At the HSE level, Ga2Ti2Hf [P4/mbm] shows a bulk modulus B of 129 GPa.

According to PBEsol+D3, Mg4SeSTe2 [I-4] has a bulk modulus B of 45 GPa.

According to PET-OMat-S (machine-learned potential), Pt2Sc2Se7 [Fd-3m] has a bulk modulus B of 86 GPa.

According to SevenNet-0 (machine-learned potential), ScRh2Pt [P4/mmm] has a bulk modulus B of 167 GPa.

At the GGA-PBEsol level, B7N5P2 [R3m] shows a bulk modulus B of 238 GPa.

According to PET-OMat-S (machine-learned potential), Ta3WMo8 [Immm] has a bulk modulus B of 244 GPa.

According to GGA-PBEsol, Al4GaP2As3 [I-4m2] has a bulk modulus B of 77 GPa.

At the PET-MAD-S 1.6 (machine-learned potential) level, RaPo [Fm-3m] shows a bulk modulus B of 26 GPa.

At the MACE-MPA-0 (machine-learned potential) level, Zn5Ti2Si [Pbam] shows a bulk modulus B of 122 GPa.

At the EAM (force field) level, Ni3Co3Fe [P63/m] shows a bulk modulus B of 166 GPa.

According to PET-OMAD-S (machine-learned potential), ZrScN2 [R-3m] has a bulk modulus B of 223 GPa.

At the PET-OMAD-S (machine-learned potential) level, PtLaMg2 [Cmcm] shows a bulk modulus B of 61 GPa.

At the MACE-MPA-0 (machine-learned potential) level, RuNiCu [Imm2] shows a bulk modulus B of 205 GPa.

According to GGA-PBEsol, Rh2AgSc3Ge3 [Amm2] has a bulk modulus B of 138 GPa.

According to HSE, Ca3Zn2Cd2 [Immm] has a bulk modulus B of 31 GPa.

According to PET-OMat-S (machine-learned potential), In5NP2Sb2 [R3m] has a bulk modulus B of 47 GPa.